Calculated properties

SmTh₃Pt₁₂ in P4/mmm by r²SCAN => shear modulus 72 GPa, Young's modulus E 191 GPa